{"compound": "aqueous conversion of [In(C4H13N3)(H2O)3]³⁺ (distorted octahedral, singlet, ligand bound by 3 amine N) to [In(C4H14N3)(OH)(H2O)3]³⁺ (octahedral, singlet, ligand bound by 2 amine N, protonated at amine N)", "system": "balanced by liquid water; ligand, in any protonation state: diethylenetriamine", "method": "ωB97M-V/SMD//B3LYP-D4 with no outer waters", "remark": "not checked against measurements", "standard Gibbs energy difference (products − reactants) at 25 °C [kJ/mol]": 6.5}
{"compound": "H2O adsorbed on θ-CuAl2(001) with Al termination", "method": "rev-vdW-DF2", "shortest O–Al bond length between adsorbate and surface [Å]": 2.03, "max. O-H bond length (adsorbate) [Å]": 1.00}
{"compound": "amorphous InGaZnO4", "system": "O atom (bonded to 2 Ga and 1 Zn; 2.94 Å from the defect) at an O vacancy (charge +2; the missing O was bonded to 2 In and 1 Ga; nearest metals In at 2.3 Å, In at 2.5 Å, Ga at 3.0 Å, In at 3.2 Å and Ga at 3.4 Å)", "method": "r²SCAN", "remark": "such values missed their lab check; a learned potential made the glass", "nuclear quadrupole coupling constant C_Q of ¹⁷O [MHz]": 4.50, "electric field gradient asymmetry parameter": 0.54}
{"compound": "dissociative electron attachment to gas-phase (CH2SiH3)2 yielding CH2SiH3⁻ + CH2SiH3", "system": "parent molecule: 1,4-disilabutane", "method": "ωB97M-V//ωB97X-D3(BJ)", "remark": "not checked against measurements", "reaction threshold energy from thermochemistry at 0 K [eV]": 2.52}
{"compound": "gaseous ZrCp(NMe2)", "system": "name: (cyclopentadienyl)(dimethylamido)zirconium", "method": "PBE0-D3(BJ)//ωB97X-D3(BJ)", "remark": "the singlet is spin-contaminated, so the true gap is probably about twice this", "triplet-to-singlet electronic energy change [eV]": 0.14}
{"compound": "amorphous SiO2 with 4.1 OH per nm², carrying the product of O-H* + Mo(PhEt)2 → O-Mo(PhEt)(PhEt·H)*", "system": "reaction Mo(PhEt)(PhEt·H)* + H2 → Mo(PhEt·H)(H2)* + PhEt (with the co-reactant's H-H bond parted), lateral cell area 1.45 nm², under 10 Pa of gas", "method": "transition-state theory on ωB97M-V//r2SCAN+rVV10", "remark": "not checked against measurements; a lower path may exist; a structure isn't fully relaxed; one patch of a glass that a learned potential made; the adsorbed product is no minimum; the precursor's own reaction is doubtful; the slab has a lower form; with estimated vibrations", "log10(r_net / s⁻¹) per site at 150 °C, competing reactions neglected": -18.4, "log10(r_net / s⁻¹) per site at 250 °C, competing reactions neglected": -13.4, "log10(r_net / s⁻¹) per site at 350 °C, competing reactions neglected": -10.0, "log10(r_net / s⁻¹) per site at 450 °C, competing reactions neglected": -7.6}
{"compound": "perovskite-type SrTiO3 in which cerium replaces 1 of the titanium atoms in 8 formula units", "system": "stress-free, space group R3, pseudocubic axes a ≤ b ≤ c", "method": "GGA-PBEsol", "remark": "not checked against measurements; the cell is polar, so this may be a frozen ferroelectric's response; omits the quantum motion that keeps real SrTiO3 non-polar; includes local shifts around the defects", "point-charge polarization with formal ionic charges [μC/cm2]": 25.6}
{"compound": "a free-standing (100) film of 2 cation layers cut from β (C2/m) Ga2O3", "system": "indexed on a 12.2 × 3.0 × 5.8 Å cell, bare", "method": "r2SCAN+rVV10", "remark": "not checked against measurements", "interlayer separation Δz between cation planes 1 and 2 (plane 1 at the surface, two-face average) [Å]": 2.961}
{"compound": "pair of neutral Cr and Tl atoms in vacuum", "system": "state: lowest found, energy reference: free atoms", "method": "scalar-relativistic LDA", "remark": "not checked against measurements; lacks spin-orbit coupling, which matters here", "energy relative to the separated atoms at R = 1 Å [eV]": 177.3, "energy relative to the separated atoms at R = 1.1 Å [eV]": 116.7, "energy relative to the separated atoms at R = 1.2 Å [eV]": 77.97, "energy relative to the separated atoms at R = 1.3 Å [eV]": 52.42, "energy relative to the separated atoms at R = 1.4 Å [eV]": 34.54, "energy relative to the separated atoms at R = 1.5 Å [eV]": 22.62}
{"compound": "SiF2N(CH3)2(ads) → SiFN(CH3)2(ads) + F(ads) on Si-terminated NbSi2(10-12)", "method": "RPBE//rev-vdW-DF2", "activation energy from the adsorbed reactant [eV]": 1.16}
{"compound": "SiMe2(NMe2)2 adsorbed on bare monoclinic ZrO2(-111)", "system": "intact molecule, surface coverage 0.75 nm^-2", "method": "rev-vdW-DF2//r2SCAN+rVV10", "remark": "not checked against measurements", "adsorption energy, defined as E(adsorbate/surface) − E(surface) − E(free adsorbate) [eV]": -1.53}
{"compound": "thermal ALD of CoAl on Al/Co-terminated CoAl(110) from Co(acac)3, then AlH3(N(CH3)3)", "system": "doses: 10 Pa for 2 s then 100 Pa for 10 s, with 5 s purges, acac: acetylacetonate", "method": "a mean-field microkinetic model on rev-vdW-DF2 (worse than guessing on published processes)", "remark": "this model missed its lab check; the model has no sink for the precursor's carbon, so any that stays limits growth; the cycles deposit an excess of the co-reactant's metal, with solid Al2O3 favoured; the co-reactant alone keeps depositing its own metal", "net areal density of Al atoms added per cycle at 100 °C [atoms/nm²]": 1.1e+06, "net areal density of Co atoms added per cycle at 100 °C [atoms/nm²]": 0.00, "net areal density of Al atoms added per cycle at 200 °C [atoms/nm²]": 83000, "net areal density of Co atoms added per cycle at 200 °C [atoms/nm²]": 0.00}